[Pd(C₂H₈N₂)(OH)(H₂O)]+ in aqueous media, square planar, singlet, ligand bound by 2 amine N; ligand, in any protonation state: ethylenediamine by ωB97M-V/SMD//B3LYP-D4 with no outer waters → HOMO energy level (E_HOMO) -9.549 eV, LUMO energy (may be a diffuse state) 0.464 eV, solvation free energy (continuum model) -317.2 kJ/mol, dipole moment relative to the centre of mass 9.31 D
aluminium nitride, Y-Ti pair (Y_Al–Ti_Al), charge 0, spin 1/2, about Cs symmetry, nucleus: Al with 4 N at 1.87 to 1.91 Å, 2.95 Å from the atom with the most spin, mean of 2 alike by HSE06 → e²qQ/h of ²⁷Al -2.73 MHz, asymmetry parameter of the electric-field-gradient (EFG) tensor 0.87, spin-up minus spin-down electron count in the atom's Voronoi cell 0.003 electrons
reaction NiCp(NO)* → Ni(NO)* + (Cp)* on Ni/Si-terminated NiSi(111) precovered with 4.3 I per nm², 1.16 nm² of surface per periodic cell by harmonic transition-state theory on r²SCAN+rVV10//rev-vdW-DF2 (remark: the same calculation in rev-vdW-DF2 missed its lab check on clean surfaces' barriers; the saddle has no imaginary mode on a rigid slab; the layer rearranges into a higher form than its reference, and a lower one may exist; DFT didn't follow the whole path; the saddle is mainly another motion than the bond's breaking; may be too fast, as any rise to the separated fragments isn't counted; further bonds break past the saddle) → log10 of the reactive uptake coefficient at 300 °C, excluding site blocking by the layer 0.0
product complex of the gas-phase protolysis Pt(CH3)3Cp + HCl → Pt(CH3)3Cl + CpH, S = 0 by PBE0-D3(BJ)//ωB97X-D3(BJ) (remark: not checked against measurements) → enthalpy relative to the separated reactants at 298 K -29.2 kJ/mol
4H-SiC (space group P63mc), interstitial Ru, 4H polytype, charge +1, spin 1/2, about Cs symmetry, nucleus: C with 4 Si at 1.84 to 2.02 Å and 1 Ru at 2.21 Å, 2.21 Å from the atom with the most spin by HSE06 → isotropic HFCC for ¹³C 16.0 MHz, axial component b of the carbon-13 hyperfine tensor (A∥ = a + 2b) 3.10 MHz, spin-up minus spin-down electron count in the atom's Voronoi cell 0.031 electrons, site-projected net spin of s character (PAW sphere) 0.002 electrons, integrated p spin density inside the atomic PAW sphere 0.007 electrons
perovskite-phase SrZrO₃ with 2 gadolinium substituted for strontium and 1 strontium vacancy for every 8 formula units, cell relaxed to zero stress, most favorable configuration found, in space group Pm, pseudocubic coordinate system with a ≤ b ≤ c by r²SCAN+rVV10 (remark: not checked against measurements) → a 4.043 angstrom, cell length b 4.069 angstrom, length of lattice vector c 4.080 angstrom, cell volume per formula unit 67.12 Å^3, average M–X–M angle between connected octahedra 151.8 deg, max. cell-angle deviation from 90° 1.0 deg
gallium mononitride, Mn-B pair (Mn_Ga–B_Ga), charge -1, spin 5/2, about C1 symmetry, nucleus: Mn with 4 N at 2.07 to 2.12 Å, part of the defect and with the most spin by PBEsol on HSE06 geometries (remark: transition-metal guests' couplings missed their lab check; the orbital term is left out, and may be large) → ⁵⁵Mn isotropic hyperfine coupling constant -82.6 MHz, ⁵⁵Mn anisotropic hyperfine coupling b (A∥ = a + 2b) -1.13 MHz
Ge(100)-(2×1) surface with every surface dimer terminated by one H per atom, etch step (*Ge)2(*GeH)GeF + F(g) → (*Ge)2GeF2 + *GeH• (F• breaking the Ge-Ge dimer bond), simulation cell with a 1.28 nm² cross-section parallel to the surface by r²SCAN+rVV10 (remark: its electronic state is in doubt) → ΔZPE‡ (relative to the start of the reaction path) -0.01 eV, difference in zero-point vibrational energy between the transition state and the separated reactants 0.03 eV
orthorhombic (Pca2_1) HfO₂(001) ferroelectric capacitor with Ir(111) electrodes at zero bias, thickness 8 cation planes, fcc-Ir strained in plane to the ferroelectric, atomically sharp interfaces, monodomain, polarization with respect to the cubic fluorite phase by PBEsol on r²SCAN+rVV10 geometries (remark: not checked against measurements; the electrode is strained by up to 6.4%) → out-of-plane electric field in the film (negative when opposite to the polarization) 1.7 MV/cm
N in a subsurface interstice of ferromagnetic Co(0001), least tightly bound of 5 adsorbed N per cell (10.5 per nm²), incorporated at its most favorable site up to 2.15 Å into the slab, with the others kept on the surface by BEEF-vdW on rescaled rev-vdW-DF2 geometries (remark: the same calculation in rev-vdW-DF2 missed its lab check on pure metals; metastable, as a structure with another adatom moved lies lower) → energy referenced to nitrogen adsorbed on the surface -0.11 eV
hydroxylated (1̄11) face of monoclinic-phase ZrO₂ bearing 4.5 bridging OH groups per square nanometer, surface O atom (bonded to H and Zr, and to Ga of the adsorbate; accepting an H bond from O; 0.4 Å above the adsorbate-free surface's top heavy atom) beside intact adsorbed GaMe3, surface coverage 0.75 nm⁻² by PBEsol ΔSCF on r²SCAN+rVV10 geometries (remark: its lab check passed, but had no case like this; a bond of the surface opens) → O 1s core ionization energy (relative to the vacuum level of the surface with no adsorbate, calibrated using one experimental peak) 536.16 eV, O 1s chemical shift referenced to the substrate's own O 1s line 1.33 eV
the reaction cyclo[C(CH2)CCHCHCH]* → cyclo[C(CH)CCHCHCH]* + H* on Si-terminated ZrSi2(021) (axes c < a < b) by harmonic transition-state theory on rev-vdW-DF2 (remark: this method missed its lab check on barriers; the barrier may be far too high, as the path may not begin at the reactant's lowest pose) → log10 k_f(200 °C) in s⁻¹ 4.6, log10 k_f(300 °C) in s⁻¹ 6.2, log10 k_f(400 °C) in s⁻¹ 7.4, log10 of the backward rate constant in site⁻¹ s⁻¹ at 300 °C and unit coverages 2.3
gaseous SiCl3(NiPr2), name: trichloro(diisopropylamino)silane by binary-encounter-Bethe (BEB) theory on G0W0 levels//ωB97X-D3(BJ) (remark: not checked against measurements) → total electron-impact ionization cross section at 10 eV 0.126 Å², total electron-impact ionization cross section at 12 eV 0.528 Å², total electron-impact ionization cross section at 15 eV 3.70 Å², total electron-impact ionization cross section at 20 eV 11.3 Å², total electron-impact ionization cross section at 30 eV 22.0 Å², total electron-impact ionization cross section at 50 eV 30.7 Å²
clean, 2×1-reconstructed (001) face of silicon, band of the Ge-B stretch of BH2 bonded to two Ge (the higher in wavenumber of 2 such; one mode per cell) at the reacting site after the step BH3(g) → BH2* + H* (at the two atoms of one dimer (bare Ge and bare Ge)), cell covering 2.4 square nanometres by rev-vdW-DF2 (remark: not checked against measurements; the product may have lower forms) → absolute IR intensity A per cell (E-field perpendicular to the surface) 0.1 km/mol
the gas-phase ligand exchange Ti(N(CH3)2)2Cl2 + Si2H6 → TiH(N(CH3)2)2Cl + SiH3SiH2Cl by PBE0-D3(BJ)//ωB97X-D3(BJ) (remark: not checked against measurements; the saddle lies below the separated products) → activation enthalpy at 298 K relative to the separated reactants on the singlet surface 105.0 kJ/mol
aluminium arsenide, vacancy-Si pair (V_As–Si_Al), charge 0, atom: As with 3 Al at 2.45 to 2.47 Å and 1 Si at 2.46 Å, 2.5 Å from the defect by PBEsol ΔSCF on r²SCAN geometries (remark: such values missed their lab check; one k-point can split like atoms by about 0.3 eV) → As 3d core-level binding energy shift from the defect-free crystal 0.00 eV
rutile SnO2 (space group P42/mnm), Ru on Sn's site, charge 0, spin 1, about D2h symmetry, nucleus: Ru with 6 O at 1.98 to 2.01 Å, part of the defect and with the most spin by r²SCAN on HSE06 geometries (remark: transition-metal guests' couplings missed their lab check; the orbital term is left out, and may be large) → ¹⁰¹Ru isotropic hyperfine constant 81.2 MHz, ¹⁰¹Ru anisotropic hyperfine constant b (A∥ = a + 2b) -17.2 MHz
an N vacancy with added H near the interface of Si3N4 on the polar faces of Al0.25Ga0.75N, 1.4 Å into the Al0.25Ga0.75N from interface 1, the metal face, (0001), of Al0.25Ga0.75N against Si3N4 by HISS (remark: one site in one model; shallow levels aren't counted; the passivant doesn't stay bonded at the defect; its depth differs with its charge) → most stable defect charge state with the Fermi energy at the valence-band maximum of Al₀.₂₅Ga₀.₇₅N 4 e, stable charge state at the CBM of Al₀.₂₅Ga₀.₇₅N 0.00 e
a free-standing (101) film of 8 cation layers cut from polar orthorhombic (Pca21) HfO2, polar axis c, with 1 H2O taken up on each face and 1 × (H⁺ taken off on the positive face and H⁺ added on the negative face) per 36 Å² cell by r²SCAN on r²SCAN+rVV10 geometries (remark: not checked against measurements; the bare film is only metastable) → H₂O adsorption energy per cell relative to the bare film (negative = favorable) -5.314 eV
bilayer of BiTeCl (Te-Bi-Cl from the bottom) on BiTeCl (Cl-Bi-Te from the bottom) sliding from AcB CaB to AcB AbC stacking, sites labeled bottom to top, uppercase for anions and lowercase for cations by r²SCAN+rVV10 (remark: not checked against measurements) → in-plane lattice parameter a constrained to the monolayer value 4.247 angstrom, magnitude of ΔV across a lone BiTeCl layer on this lattice 0.980 V, shift in the vacuum electrostatic potential step, Δ(V_above − V_below) 62.4 mV, out-of-plane 2D switchable polarisation (magnitude of ΔP_z/2) 0.276 pC/m, interlayer adhesion energy 14.64 meV Å⁻², barrier to relative in-plane translation of the layers 21.21 meV per unit cell
β-ZrF4(100) with one added ZrF4 unit, ligand transfer F* + CCl4 → Cl* + CFCl3, which hands Cl to the added Zr atom (originally bonded to 6 F), 1.54 nm² cell by ωB97M-V//r²SCAN+rVV10 (remark: r2SCAN+rVV10 missed its lab check on barriers; the saddle may be that of another motion) → activation energy E_a, referenced to the adsorbed state 0.64 eV, E_TS relative to the separated reactants 0.26 eV, barrier for the reverse step, starting from the adsorbed products 0.46 eV, overall barrier including desorption (largest rise from any state to a later one) 0.65 eV
amorphous Ga-Zn-O with Ga:Zn = 2:1, O atom (of a hydroxyl; neighbours Ga at 1.87 Å (which has 4 O), Ga at 2.03 Å (5 O); H at 0.971 Å; 0.97 Å from the defect) at interstitial H (charge -1; as a hydroxyl; nearest metals Ga at 2.4 Å, Ga at 2.6 Å, Ga at 2.8 Å, Ga at 2.9 Å and Ga at 3.1 Å) by r2SCAN (remark: such values missed their lab check; a learned potential made the glass; metals trap two of the electrons) → nuclear quadrupole coupling constant C_Q of ¹⁷O -6.49 MHz, EFG tensor asymmetry 0.84
clean Mo(110), band of the symmetric C-H stretch of CH3 bonded to N (one mode per cell) at the reacting site after the step NMe2* → NMe* + CH3* (earlier: NMe2 is adsorbed alone), cell covering 1.1 square nanometres by rev-vdW-DF2 (remark: the product may have lower forms) → d_avg of the bonds involved in the stretching mode 1.105 angstrom
polar orthorhombic (Pca21) Hf₀.₅Zr₀.₅O₂ with Pr on 12.5% of the cation sites and compensating vacancies on 3.12% of the O sites, unstressed, one Hf₁₄Zr₁₄Pr₄O₆₂ special quasi-random structure, single-domain, long axis labelled 1, positive 3 along the polarization relative to the fluorite parent phase by PBEsol (remark: not checked against measurements) → elastic stiffness constant C11 300 GPa, elastic stiffness constant C22 347 GPa, elastic stiffness constant C33 349 GPa, elastic stiffness constant C23 127 GPa, elastic stiffness constant C13 110 GPa, elastic stiffness constant C12 135 GPa
α-cristobalite SiO₂(101) surface with 4.9 single silanol groups per nm², band of the Si-O stretch of OH bonded to Si (mixed with the motion of the slab's own bonds; bend of OH bonded to Si; 7 modes per cell) at the reacting site before the step Hf-O-H* + HfCl4 → Hf-O-HfCl3* + HCl (earlier: HfCl4 binds at O-H and loses Cl as HCl, then H2O replaces the grafted group's Cl with OH, releasing HCl (three times)), cell covering 1.6 square nanometres by PBEsol (remark: not checked against measurements; rough, from few k-points) → IR band intensity per simulation cell (sum over both field directions parallel to the surface) 670 km/mol
Ge–Si bond scission in aqueous Ge(SiH₃)₂(OH)-SiH₃, a molecular model of SiGe, by H2O with the aid of H₃PO₄, with 3 extra water molecules treated explicitly, 1 mol L⁻¹ etchant, direct pathway involving no adduct by LC-ωPBE-D3(BJ)/SMD//B3LYP-D4 (remark: this method missed its lab check; ωB97M-V's barriers for Ge and SiGe are far above those from measured etch rates) → Δ‡G at 25 °C (greatest increase from the reactants or any preceding local minimum) 177.9 kJ/mol, decadic logarithm of the Eyring–Polanyi rate per bond in s⁻¹ at 25 °C with etchant at 1 mol dm⁻³ -18.4
reaction SiH2SiH2* → 2 SiH2* on Ni-terminated δ-Ni2Si(100) (axes b < a < c) precovered with 13.4 Si per nm², 1.05 nm² of surface per periodic cell by rev-vdW-DF2 (remark: not checked against measurements; the surface itself rearranges) → surface reaction energy ΔE, each adsorbate in its own cell -0.11 eV
NH₃/RuAl(110), Al/Ru-terminated surface, 1.01 nm² of surface per periodic cell by RPBE//rev-vdW-DF2 (remark: not checked against measurements; at best metastable in rev-vdW-DF2) → average E_ads at 6.9 adsorbates/nm², negative for exothermic adsorption -0.11 eV
Zn-Mo codoped zincblende GaN with 37.5% and 12.5% of the cations replaced, respectively, unstressed, disorder represented by a single Ga₂₄Zn₁₈Mo₆N₄₈ quasirandom cell by PBEsol (remark: not checked against measurements) → lattice constant a 4.560 angstrom
elementary step CoH(PF₃)₄* → CoH(PF₃)₃* + PF₃* on CoSi(100) (Co/Si termination) precovered with 10.2 H per nm², 1.56 nm² of surface per periodic cell by optB88-vdW//rev-vdW-DF2 (remark: the same calculation in rev-vdW-DF2 missed its lab check on clean surfaces' barriers; only an estimate, as no saddle converged; the clean surface's value is doubtful) → ΔΔE_TS (covered − clean, each vs. gas phase) 1.89 eV
amorphous Si2N2O with 1.7 NH2, 3.4 OH and 3.4 NH per nm², after adsorbing 3.4 HF per nm², 1.18 nm² cell by r²SCAN+rVV10 (remark: a rebuilt layer, which a real surface needn't reach; one patch of a glass that a learned potential made; the starting surface has a lower form) → mean Bader charge before the modification, lifted surface Si bonded to 1 F of the added atoms 3.25 e, mean Bader charge of lifted surface Si bonded to 1 F from the added atoms, after modification 3.30 e
clean Pt(111), C atom (in C2H5Ga; bonded to 2 H, C and Ga) of reacted GaEt3 (split into C2H5Ga (on Pt) and 2 × C2H5 (on Pt)), surface coverage 0.94 nm⁻² by r²SCAN on r²SCAN+rVV10 geometries (remark: other products may be lower) → ground-state Bader charge of C -0.33 e, Bader atomic charge q(C) in the core-hole final state, hole charge counted -1.16 e, Bader electrons gained by the adsorbate upon core-hole creation (overestimates the charge transfer) 0.77